Simulation summary

Crystal & Symmetry & System & Method & Remark & Result \\
\hline
alpha-quartz silicon dioxide & - & Ga substituting for Si paired with Cu at an interstitial site, charge 0, atom: Cu with 4 O at 1.98 to 2.41 Å, part of the defect & HSE06 ΔSCF on r²SCAN geometries & such values missed their lab check, which had only other elements & Cu 2p core-level binding energy shift relative to interstitial Cu in charge state +1 -1.60 eV \\
Cu2O & Pn-3m & Na on Cu's site next to interstitial H, charge +1, atom: Cu with 2 O at 1.98 to 1.99 Å and 2 Cu at 2.37 to 2.58 Å, 2.6 Å from the defect & r²SCAN ΔSCF & such values missed their lab check, which had only other elements & binding-energy shift of the Cu 2p photoemission peak from its position in the defect-free material 0.28 eV; initial-state contribution to the Cu 2p core-level shift relative to the perfect crystal -0.17 eV; final-state term of the Cu 2p CLS (referenced to the defect-free bulk) 0.45 eV \\